Simulation summary

Within r2SCAN+rVV10, Bi3SbS2Se2Te2 (#8) (remark: doubtful: it includes the strain energy of another functional's geometry) is found to have a ΔE_mix vs. C2/m Sb2SSeTe and C2/m Bi2SSeTe of -3.596 meV atom⁻¹.
BiSb3S2Se2Te2 (#8) was studied in r2SCAN+rVV10 (remark: doubtful: it includes the strain energy of another functional's geometry), where its ΔE_mix vs. C2/m Sb2SSeTe and C2/m Bi2SSeTe equals -2.612 meV atom⁻¹.